Simulation summary

Mg₂CaS₃(010) surface (Immm), 13.5 Å thick layer
functional: HSE06
surface energy: 0.38 J/m2

α-Cu₂BaSe₂(001) surface, 5.3 Å thick layer
functional: PBEsol
surface energy: 0.66 J/m2

Ni₂Co₅Fe(100) surface (I4/mmm), 8.7 Å thick layer
functional: MACE-MPA-0 (machine-learned potential)
surface energy: 2.42 J/m2

RhGeO₄(100) surface (Cmmm), 12.6 Å thick layer
functional: r2SCAN
surface energy: 1.12 J/m2

Al₂Ta₄CN(112̄0) surface (P3̄m1), 7.5 Å thick layer
functional: HSE06
remark: doubtful: it includes the strain energy of another functional's geometry
surface energy: 2.74 J/m2

Li₂CsSb(100) surface (Pmmn), 9.5 Å thick layer
functional: PET-MAD-S 1.6 (machine-learned potential)
surface energy: 0.50 J/m2

CuGe2P3 (Imm2), (010) surface, 11.3 Å film
functional: rev-vdW-DF2
remark: doubtful: it includes the strain energy of another functional's geometry
surface energy: 0.94 J/m2

Ga₂PdPtCa(100) surface (P4/nmm), 6.1 Å thick layer
functional: r2SCAN+SOC
surface energy: 1.12 J/m2